Calculated properties

Al2GaZnYb in No. 107
functional: r2SCAN
⟨V_Bader⟩(Yb): 17.1 Å³
⟨V_Bader⟩(Zn): 23.9 Å³
⟨V_Bader⟩(Ga): 26.7 Å³
⟨V_Bader⟩(Al): 12.6 Å³

ordered YIn0.75Al0.25 in No. 123
functional: r2SCAN
⟨V_Bader⟩(Y): 18.4 Å³
⟨V_Bader⟩(In): 33.8 Å³
⟨V_Bader⟩(Al): 30.5 Å³

Fe3Mn3Ge2 in No. 187
functional: r2SCAN
⟨V_Bader⟩(Mn): 11.6 Å³
⟨V_Bader⟩(Fe): 12.1 Å³
⟨V_Bader⟩(Ge): 16.5 Å³

VNbO4 in No. 13
functional: r2SCAN+U
⟨V_Bader⟩(Nb): 9.1 Å³
⟨V_Bader⟩(V): 7.9 Å³
⟨V_Bader⟩(O): 12.1 Å³